Hf5Ni (P4/mmm), on the lattice of Hf5Pd by DFT-HSE06 => N(E) within ~0.2 eV of EF 0.791 states/eV per atom
Ca₂Si₃O₈ (C2/m) by DFT-HSE06 => computed E_gap 6.32 eV